amorphous 4:2:3 indium-gallium-zinc oxide, O atom (bonded to 2 In and 1 Ga; 3.70 Å from the defect) at interstitial H (charge +1; as a hydroxyl; nearest metals Zn at 2.3 Å, In at 2.4 Å, Ga at 2.5 Å, Zn at 2.7 Å and In at 3.0 Å) by HSE06 on r2SCAN geometries (remark: such values missed their lab check; a learned potential made the glass; includes a lasting rearrangement of the glass) → quadrupole coupling C_Q of ¹⁷O 6.23 MHz
amorphous 4:1:1 indium-gallium-zinc oxide, O atom (bonded to 3 In at 2.04 to 2.11 Å), defect-free, melt-quenched sample 4 by LAK on r2SCAN geometries (remark: such values missed their lab check; a learned potential made the glass) → quadrupole coupling C_Q of ¹⁷O 5.63 MHz
InGaZnO4 with an amorphous structure, O atom (bonded to 1 In, 1 Ga and 1 Zn; 1.94 Å from the defect) at interstitial H (charge +1; as a hydroxyl; nearest metals Ga at 2.3 Å, Zn at 2.5 Å, Zn at 2.5 Å, In at 2.6 Å and Zn at 2.7 Å) by HSE06 on r2SCAN geometries (remark: such values missed their lab check; a learned potential made the glass) → quadrupole coupling C_Q of ¹⁷O 5.25 MHz
amorphous In-Ga-Zn oxide (In:Ga:Zn = 10:1:1), O atom (bonded to 4 In; 3.20 Å from the defect) at interstitial H (charge -1; as H on metal; nearest metals In at 1.8 Å, In at 2.1 Å, In at 2.9 Å, In at 2.9 Å and In at 3.2 Å) by HSE06 on r2SCAN geometries (remark: such values missed their lab check; a learned potential made the glass; usually not the lowest form at this charge) → quadrupole coupling C_Q of ¹⁷O 2.27 MHz